Crystal  Symmetry  System  Theory  Remark  Result
VRu₄Si₃  #123  Ru_{V}⁰ center, 32-atom supercell, referenced to the pure elements  PET-OMat-S (machine-learned potential)  -  energy of formation 1.97 eV
Cu2ZrS3  -  sheet  GAM  -  electron affinity (EA) 4.55 eV
La₂PdCuGe₂ (112̄0) surface  #187  4.3 Å thick film  DFT-r2SCAN  -  nearest-neighbor distance averaged over all atoms 2.611 Å; film thickness (nucleus to nucleus) 2.528 Å; shortest interatomic contact 2.366 Å
Co₂Pt₄AuCu  #99  -  DFT-PBEsol  -  B0 237 GPa
Ag₂GeSiTe₄  #42  -  DFT-HSE06  -  B0 35 GPa
wolframite-type nickel molybdate  -  Lu_{Mo} center, 1 of 8 replaced  DFT-r2SCAN  not the ground state  net spin magnetic moment per cell 13 μB; highest spin magnetic moment among all atomic sites 1.612 μB
TiRuRhIn  F-43m  (110) surface, 6.6 Å film  DFT-HSE06  -  calculated E_gap 0.00 eV
Ti₃VC₃  #63  Vac_{Ti}⁰ center (site 2 of 2), supercell of 28 atoms  r²SCAN+D3(BJ)  doubtful: the average over energy may be far from the value at the Fermi level itself, and can even change the other way  DOS within ~0.4 eV of EF 0.490 states/eV per atom
Ti₅Au₂Al (100) surface  #139  6.0 Å thick film  HSEsol  doubtful: it includes the strain energy of another functional's geometry  specific surface energy 1.98 J m⁻²
Fe₂Co₅Ge (100) surface  #55  4.9 Å thick film  DFT-PBEsol  -  calculated E_gap 0.00 eV
TaSnSe4  C2/m  -  r²SCAN+D3(BJ)  -  a-axis lattice constant 13.82 Å; lattice constant b 3.657 Å; cell parameter along the c axis 6.749 Å; density 6.825 g/cm³; nearest-neighbor distance averaged over all atoms 2.614 Å; average bond length from Ta to its 6 closest atoms 2.598 Å
W₆Ag  -  (110)-cut slab, roughly 8 Å in thickness, a {521} face of the cubic parent, outermost tungsten substituted with tantalum  DFT-PBEsol  -  DOS within ~0.2 eV of EF 0.862 states/eV per atom